Within r²SCAN+U fit to orders, Fe3O2F5 [P-1] (transition: Curie) is found to have a Curie-Weiss temperature by the fit to orders of -776 K and a magnon bandwidth by the fit to orders of 85 meV.
Cs₂Be₃S₄ [Ibam] was studied in DFT-HSE06, where its magnetic moment equals 0.0 μB/atom.
Within DFT-r2SCAN, Pd5O2F6 [P-42m] (remark: the magnetic order is undecided) is found to have a magnetic moment of 0.0 μB/atom.
Within DFT-PBE, Zr₄GeSb₂ [I4/mcm] is found to have a volume of 23 Å³/atom.
Within DFT-PBE, Mn₃Co₃SiP₂ [P-6] is found to have a largest atomic moment of 2.76 μB, a magnetisation of 1.12 T, a size of the spin polarisation at Fermi level of 57 % and a lead of parallel spins over the best other order of 13 meV per magnetic atom.
Within HSE06+D3, tungsten dioxydifluoride [Pmc2₁] is found to have a formation energy of -2.3 eV/atom.
Within r²SCAN+U, cobaltic fluoride [C2/c] is found to have a largest atomic moment of 3.10 μB, a magnetisation of 0.00 T and a lead of parallel spins over the best other order of -129 meV per magnetic atom. Measurements on CoF3 (R-3c) find an ordered moment of 4.4 μB (for Co, 4.2 K).
Within DFT-r2SCAN, Sr₂MnNbO₆ [I4/mmm] is found to have a formation energy of -3.0 eV/atom.